Computed values

r2SCAN-D4//rev-vdW-DF2 gives solid Ba(C9H23N3)(C2H12B2N)2 (C9H23N3 has SMILES CN(C)CCN(C)CCN(C)C, C2H12B2N has SMILES [BH3-][N+]([BH3-])(C)C) (molecular solid, P21/c, 4 f.u. per primitive cell) (remark: the same calculation in rev-vdW-DF2 missed its lab check on differences between like compounds) an electronic sublimation energy (no vibrational corrections) of 135.2 kJ/mol, an enthalpy of sublimation at 298 K, estimated as the static sublimation energy minus 2RT of 130.2 kJ/mol and a D4 vdW part of the vibrationless sublimation energy of 78.6 kJ/mol.
PBE0-D4//rev-vdW-DF2 predicts that solid Hf(C5Me5)(C6H13N2)(Me)2 (C6H13N2 has SMILES CCN=C(C)[N-]CC) (crystal type: molecular, space group: P212121, formula units per primitive cell: 4) (remark: the same calculation in rev-vdW-DF2 missed its lab check on differences between like compounds) has an electronic sublimation energy (no vibrational corrections) of 99.8 kJ/mol, an enthalpy of sublimation at 298 K, estimated as the static sublimation energy minus 2RT of 94.8 kJ/mol and a D4 vdW part of the vibrationless sublimation energy of 110.0 kJ/mol.
rev-vdW-DF2 gives the sublimation reaction 2 VF₅(s) → V₂F₁₀(g) (chain structure, space group Pnma, 8 formula units per primitive cell) (remark: this method missed its lab check on differences between like compounds; this functional's sublimation energies depend on the pseudopotentials) an electronic sublimation energy (no vibrational corrections) of 61.3 kJ/mol and an enthalpy of sublimation at 298 K, estimated as the static sublimation energy minus 2RT of 56.4 kJ/mol.
rev-vdW-DF2 predicts that the sublimation 1/2 Al2(C4H7O2)2(Et)4(s) → AlC8H17O2(g) (C4H7O2 has SMILES CC(=O)C(C)[O-]) (type: molecular crystal, space group: P1̄, Z (primitive): 2, model: ordered (actual crystal disordered)) (remark: this method missed its lab check on differences between like compounds; this functional's sublimation energies depend on the pseudopotentials) has an electronic sublimation energy (no vibrational corrections) of 144.1 kJ/mol and an enthalpy of sublimation at 298 K, estimated as the static sublimation energy minus 2RT of 139.2 kJ/mol.
rev-vdW-DF2 gives solid Pt(C8H8F6NO2)2 (C8H8F6NO2 has SMILES COCCN=C(C=C([O-])C(F)(F)F)C(F)(F)F) (hypothetical molecular crystal isostructural with the Pd analogue, space group P1̄, 2 f.u. per primitive cell, ordered approximation to a disordered crystal) (remark: this method missed its lab check on differences between like compounds; this functional's sublimation energies depend on the pseudopotentials) an electronic sublimation energy (no vibrational corrections) of 142.2 kJ/mol, an enthalpy of sublimation at 298 K, estimated as the static sublimation energy minus 2RT of 137.3 kJ/mol, an energy cost of breaking up the lattice into free molecules without geometry relaxation of 149.9 kJ/mol and a molecular relaxation energy (gas-phase minimum minus isolated molecule at its crystal geometry) of -7.6 kJ/mol.
PBE0-D4//rev-vdW-DF2 gives the phase change Al₂I₆ (solid) → Al₂I₆ (gas) (molecular solid, P21/c, 2 f.u. per primitive cell) (remark: the same calculation in rev-vdW-DF2 missed its lab check on differences between like compounds) an electronic sublimation energy (no vibrational corrections) of 141.5 kJ/mol, an enthalpy change on sublimation at 298 K of 136.6 kJ/mol and a D4 vdW part of the vibrationless sublimation energy of 148.8 kJ/mol.
PBE0-D4//rev-vdW-DF2 gives solid Sn(C7H15N2O)2 (C7H15N2O has SMILES CN(C)C([O-])=NC(C)(C)C) (molecular solid, P1̄, 2 f.u. per primitive cell) (remark: the same calculation in rev-vdW-DF2 missed its lab check on differences between like compounds) an electronic sublimation energy (no vibrational corrections) of 107.3 kJ/mol, an enthalpy change on sublimation at 298 K of 102.2 kJ/mol and a D4 vdW part of the vibrationless sublimation energy of 119.5 kJ/mol.
rev-vdW-DF2 gives the sublimation 1/2 Sb2Cl10(s) → Cl5Sb(g) (SMILES [Cl][Sb-]1([Cl])([Cl])([Cl])[Cl+][Sb-]([Cl])([Cl])([Cl])([Cl])[Cl+]1) (molecular crystal, space group P21/c, 4 formula units per primitive cell) (remark: this method missed its lab check on differences between like compounds; this functional's sublimation energies depend on the pseudopotentials) an electronic sublimation energy (no vibrational corrections) of 79.7 kJ/mol and an enthalpy change on sublimation at 298 K of 74.8 kJ/mol.
r2SCAN-D4//rev-vdW-DF2 predicts that solid In(iPr-guan)3 (molecular crystal, space group P-1, 2 formula units per primitive cell) (remark: the same calculation in rev-vdW-DF2 missed its lab check on differences between like compounds) has an electronic sublimation energy (no vibrational corrections) of 133.3 kJ/mol, an enthalpy change on sublimation at 298 K of 129.6 kJ/mol and a D4 vdW part of the vibrationless sublimation energy of 100.1 kJ/mol.
PBE0-D4//rev-vdW-DF2 predicts that solid Ga(py)I3 (molecular solid, P1̄, 2 f.u. per primitive cell) (remark: the same calculation in rev-vdW-DF2 missed its lab check on differences between like compounds) has an electronic sublimation energy (no vibrational corrections) of 134.1 kJ/mol, an enthalpy change on sublimation at 298 K of 128.9 kJ/mol and a D4 vdW part of the vibrationless sublimation energy of 117.6 kJ/mol.
r2SCAN+rVV10//rev-vdW-DF2 predicts that solid Ti(C12H24N3)2Cl2 (C12H24N3 has SMILES CC(C)N=C([N-]C(C)C)N1CCCCC1) (molecular solid, P1̄, 2 f.u. per primitive cell) (remark: the same calculation in rev-vdW-DF2 missed its lab check on differences between like compounds) has an electronic sublimation energy (no vibrational corrections) of 184.6 kJ/mol and an enthalpy of sublimation at 298 K, estimated as the static sublimation energy minus 2RT of 179.6 kJ/mol.
r2SCAN+rVV10//rev-vdW-DF2 predicts that solid Hf(C12H14NO)2(NMe2)2 (C12H14NO has SMILES CC([O-])=CC(C)=Nc1ccc(C)cc1) (molecular crystal, space group P21/c, 4 formula units per primitive cell) (remark: the same calculation in rev-vdW-DF2 missed its lab check on differences between like compounds) has an electronic sublimation energy (no vibrational corrections) of 176.0 kJ/mol and an enthalpy of sublimation at 298 K, estimated as the static sublimation energy minus 2RT of 171.0 kJ/mol.